Calculated properties

niobium platinum selenide (NbPtSe₄) (P2/m, monoclinic); PBE+D3(BJ); N(E) within ~0.2 eV of EF 0.616 states/eV per atom
tantalum tungsten molybdenum arsenide (TaWMoAs₃) (P3m1, trigonal); PBEsol; N(E) within ~0.2 eV of EF 0.508 states/eV per atom; direction-averaged ωp 4.256 eV; in-plane Drude plasma frequency 3.910 eV; bare c-axis plasma frequency ωp,c 4.875 eV; orientation-averaged ρλ product 13.26 10⁻¹⁶ Ω m²; basal-plane ρλ 14.71 10⁻¹⁶ Ω m²
intermetallic Cu₂Al₃ (Immm, orthorhombic), +0.8% [100] uniaxial strain; PW91; N(E) within ~0.2 eV of EF 0.347 states/eV per atom
Ge2TiO6 (I4/mmm), on the lattice of Hf2TiO6; r2SCAN (remark: doubtful); N(E) within ~0.2 eV of EF 0.040 states/eV per atom
ordered Zr₀.₅Ti₀.₅Ge (Amm2, orthorhombic); RPBE; N(E) within ~0.2 eV of EF 0.403 states/eV per atom
hcp Zn (P63/mmc), at 5 GPa; SCAN; N(E) within ~0.2 eV of EF 0.171 states/eV per atom
ordered Hf₀.₅Ti₀.₅Ge₀.₅Si₁.₅ (C2, monoclinic), (001) in-plane biaxial strain of +2.4%; revTPSS; N(E) within ~0.2 eV of EF 0.347 states/eV per atom
intermetallic Hf₂Ag (I4/mmm, tetragonal), (001) in-plane biaxial strain of +1.5%; AM05; N(E) within ~0.2 eV of EF 0.409 states/eV per atom; ⟨vF⟩ 4.516 10⁵ m/s; total energy per atom referenced to zero strain 3.952 meV/atom; avg. in-plane stress (+ = tension) 2.043 GPa
lanthanum iron aluminum oxide (La₂FeAlO₆) (R3̄, rhombohedral); PBEsol (remark: doubtful); N(E) within ~0.2 eV of EF 0.503 states/eV per atom; electron spin polarization in an energy window around EF -100 %; maximum local spin moment 0.879 μ_B
AlB2-type ZrB₂, +3.6% strain along [112̄0], no Poisson relaxation; LDA; N(E) within ~0.2 eV of EF 0.109 states/eV per atom
yttrium aluminum phosphide (Y₃AlP₄) (Pm3̄m, cubic); r2SCAN; N(E) within ~0.2 eV of EF 0.122 states/eV per atom; G_Hill 56.64 GPa; VRH Young's modulus 139.8 GPa; elastic stiffness coefficient c11 195.8 GPa; elastic stiffness coefficient c12 33.63 GPa; elastic stiffness coefficient c44 44.40 GPa
lithium platinum carbide (Li₂PtC₂) (P3̄m1, trigonal); PBEsol (remark: doubtful); N(E) within ~0.2 eV of EF 0.023 states/eV per atom
CoNi₃GeSi₃ (Pm, monoclinic); PBEsol (remark: doubtful: the average over energy may be far from the value at the Fermi level itself, and can even change the other way); N(E) within ~0.2 eV of EF 0.280 states/eV per atom
L10 CoNi (P4/mmm), at 5 GPa; r2SCAN; N(E) within ~0.2 eV of EF 0.684 states/eV per atom; ⟨vF⟩ 4.595 10⁵ m/s; electron spin polarization in an energy window around EF -63.88 %; maximum local spin moment 1.921 μ_B; vs expt.: CoNi (Fm-3m) at ambient pressure: ordered moment = 1.8 μB (for Co, neutron diffraction)
lithium nickel oxide (LiNiO₂) (P4/mmm, tetragonal), (110) in-plane biaxial strain of +0.75%; PBE; N(E) within ~0.2 eV of EF 0.716 states/eV per atom; ⟨vF⟩ 3.419 10⁵ m/s; electron spin polarization in an energy window around EF -7.07 %; maximum local spin moment 0.096 μ_B; total energy per atom referenced to zero strain 0.852 meV/atom
Ti₃Co₃GeSi₂ (P6̄2m, hexagonal), pressure: 12 GPa; PBE; N(E) within ~0.2 eV of EF 0.695 states/eV per atom